Computed values

CrTiNa2O6 [P4/mmm] by PET-MAD-S 1.6 (machine-learned potential) -> elastic constant C44 76.75 GPa, Poisson's ratio (Hill average) 0.261, longitudinal speed of sound in a polycrystal 9.088 km/s, transverse speed of sound in a polycrystal 5.171 km/s, elastic Debye temperature 778.5 K
SiGe7 [P3m1] by GFN1-xTB (tight binding) -> elastic constant C44 28.90 GPa
Hg3S2Se [I-4m2] by PBE+D3(BJ) (remark: doubtful) -> elastic constant C44 18.09 GPa, Poisson's ratio (Hill average) 0.396, longitudinal speed of sound in a polycrystal 3.034 km/s, transverse speed of sound in a polycrystal 1.257 km/s, elastic Debye temperature 140.6 K
LaSc2N3 [P-3m1], on the lattice of YSc2N3 by MACE-MPA-0 (machine-learned potential) -> elastic constant C44 137.6 GPa